DFT results

We ran r²SCAN+rVV10 on a neutral Hf vacancy (V<sub>Hf</sub>) in Hf<sub>3</sub>GeO<sub>8</sub> (No. 215) (24-atom cell) and found that its calculated largest eigenvalue gap in the neighborhood of the Fermi level is 4.171 eV and its calculated E<sub>gap</sub> (HOMO-LUMO) is 0.000 eV.